Simulation summary

MoAs in P3m1 by r2SCAN meta-GGA → N(E) within ~0.4 eV of EF 0.453 states/eV per atom
tetragonal SnIn2Au4Sb in I4/mmm, Bi(Sn) center, 1/4 substitution by HSE06 hybrid DFT → N(E) within ~0.4 eV of EF 0.362 states/eV per atom
rhombohedral Cu2YMg2Ge2 in R-3m by r²SCAN+rVV10+SOC → N(E) within ~0.4 eV of EF 0.189 states/eV per atom
orthorhombic Pt4ScMgSi2 in Amm2, neutral Mg(Si) center (9-fold site), 24-atom supercell by HSEsol → N(E) within ~0.4 eV of EF 0.270 states/eV per atom